Computed values

| Formula | System | Functional | Remark | Result |
|---|---|---|---|---|
| amorphous hafnium-silicon-oxygen (16.7 at.% Hf, 16.7 at.% Si and 66.7 at.% O) | carbon in an interstitial position, site-averaged | hybrid DFT (HSE06) | this method failed its lab check; a learned potential made the glass | charge-state transition level (2+/0) referenced to the VBM 3.28 eV; charge-state transition level (2+/0) under the CBM 2.66 eV; charge-state transition level (0/2−) referenced to the VBM 3.93 eV; charge-state transition level (0/2−) under the CBM 2.01 eV; charge-state transition level (−/3−) referenced to the VBM 4.48 eV; charge-state transition level (−/3−) under the CBM 1.46 eV |
| amorphous ZrO2 | Y on Zr's site, mean over sites | DFT (r2SCAN) | the same calculation in HSE06 failed its lab check; a learned potential made the glass | charge-state transition level (0/−) referenced to the VBM 0.31 eV |
| amorphous gallium-oxygen (40 at.% Ga and 60 at.% O) | hydrogen-on-oxygen substitution, site-averaged | DFT (r2SCAN) | the same calculation in HSE06 failed its lab check; a learned potential made the glass | charge-state transition level (+/0) referenced to the VBM 3.38 eV; charge-state transition level (0/−) referenced to the VBM 2.42 eV; charge-state transition level (+/−) referenced to the VBM 2.86 eV |
| amorphous silicon-oxygen (33.3 at.% Si and 66.7 at.% O) | lutetium-on-silicon substitution, site-averaged | DFT (r2SCAN) | the same calculation in HSE06 failed its lab check; a learned potential made the glass | charge-state transition level (0/−) referenced to the VBM 1.30 eV |
| amorphous silicon-nitrogen-oxygen (40 at.% Si, 40 at.% N and 20 at.% O) | gold in an interstitial position, site-averaged | hybrid DFT (HSE06) | this method failed its lab check in oxides; a learned potential made the glass | charge-state transition level (+/0) referenced to the VBM 2.47 eV; charge-state transition level (+/0) under the CBM 2.21 eV; charge-state transition level (0/−) referenced to the VBM 2.23 eV; charge-state transition level (0/−) under the CBM 2.45 eV; charge-state transition level (+/−) referenced to the VBM 2.35 eV; charge-state transition level (+/−) under the CBM 2.33 eV |
| amorphous Hf2Si2O5N2 | holes trapped by the film itself, mean over sites | hybrid DFT (HSE06) | this method failed its lab check in oxides; a learned potential made the glass | charge-state transition level (2+/+) referenced to the VBM 0.74 eV; charge-state transition level (2+/+) under the CBM 3.64 eV; charge-state transition level (+/0) referenced to the VBM 0.72 eV; charge-state transition level (+/0) under the CBM 3.67 eV; charge-state transition level (2+/0) referenced to the VBM 0.73 eV; charge-state transition level (2+/0) under the CBM 3.65 eV |
| amorphous yttrium-oxygen (40 at.% Y and 60 at.% O) | holes trapped by the film itself, site-averaged | hybrid DFT (HSE06) | this method failed its lab check; a learned potential made the glass | charge-state transition level (2+/+) referenced to the VBM 1.52 eV; charge-state transition level (2+/+) under the CBM 3.67 eV; charge-state transition level (+/0) referenced to the VBM 0.88 eV; charge-state transition level (+/0) under the CBM 4.32 eV; charge-state transition level (2+/0) referenced to the VBM 1.20 eV; charge-state transition level (2+/0) under the CBM 4.00 eV |
| amorphous LaAlO3 | interstitial Ti, mean over sites | hybrid DFT (HSE06) | this method failed its lab check; a learned potential made the glass | charge-state transition level (3+/0) referenced to the VBM 4.17 eV; charge-state transition level (3+/0) under the CBM 1.09 eV |
| amorphous La2Si2O7 | N on O's site, mean over sites | DFT (r2SCAN) | the same calculation in HSE06 failed its lab check; a learned potential made the glass | charge-state transition level (+/0) referenced to the VBM 1.03 eV; charge-state transition level (0/−) referenced to the VBM 1.40 eV; charge-state transition level (+/−) referenced to the VBM 1.22 eV |
| amorphous indium-gallium-zinc-oxygen (14.3 at.% In, 14.3 at.% Ga, 14.3 at.% Zn and 57.1 at.% O) | magnesium-on-zinc substitution, site-averaged | hybrid DFT (HSE06) | this method failed its lab check; a learned potential made the glass; the carrier often lies away from the defect | charge-state transition level (+/0) referenced to the VBM 0.53 eV; charge-state transition level (+/0) under the CBM 2.16 eV |
| amorphous aluminum-hafnium-oxygen (25 at.% Al, 12.5 at.% Hf and 62.5 at.% O) | ruthenium-on-aluminum substitution, site-averaged | hybrid DFT (HSE06) | this method failed its lab check; a learned potential made the glass | charge-state transition level (0/−) referenced to the VBM 3.55 eV; charge-state transition level (0/−) under the CBM 2.18 eV |
| amorphous aluminum-silicon-oxygen (25 at.% Al, 12.5 at.% Si and 62.5 at.% O) | hydrogen-on-oxygen substitution, site-averaged | DFT (r2SCAN) | the same calculation in HSE06 failed its lab check; a learned potential made the glass | charge-state transition level (+/0) referenced to the VBM 4.10 eV; charge-state transition level (0/−) referenced to the VBM 3.44 eV; charge-state transition level (+/−) referenced to the VBM 3.77 eV |
| amorphous La2O3 | interstitial Ca, mean over sites | hybrid DFT (HSE06) | this method failed its lab check; a learned potential made the glass; the carrier often lies away from the defect | charge-state transition level (2+/0) referenced to the VBM 4.10 eV; charge-state transition level (2+/0) under the CBM 0.67 eV |
| amorphous Si₃N₄ | hydrogen-on-nitrogen substitution, site-averaged | hybrid DFT (HSE06) | this method failed its lab check in oxides; a learned potential made the glass | charge-state transition level (2+/+) referenced to the VBM 1.96 eV; charge-state transition level (2+/+) under the CBM 2.25 eV; charge-state transition level (+/0) referenced to the VBM 0.91 eV; charge-state transition level (+/0) under the CBM 3.30 eV; charge-state transition level (2+/0) referenced to the VBM 1.43 eV; charge-state transition level (2+/0) under the CBM 2.78 eV |
| amorphous niobium-oxygen (28.6 at.% Nb and 71.4 at.% O) | sulfur-on-oxygen substitution, site-averaged | hybrid DFT (HSE06) | this method failed its lab check; a learned potential made the glass | charge-state transition level (2+/0) referenced to the VBM 2.66 eV; charge-state transition level (2+/0) under the CBM 1.65 eV |
| amorphous zinc-tin-oxygen (20 at.% Zn, 20 at.% Sn and 60 at.% O) | nitrogen-on-oxygen substitution, site-averaged | hybrid DFT (HSE06) | this method failed its lab check; a learned potential made the glass | charge-state transition level (+/0) referenced to the VBM 1.60 eV; charge-state transition level (+/0) under the CBM 0.91 eV; charge-state transition level (0/−) referenced to the VBM 1.76 eV; charge-state transition level (0/−) under the CBM 0.74 eV; charge-state transition level (+/−) referenced to the VBM 1.68 eV; charge-state transition level (+/−) under the CBM 0.82 eV |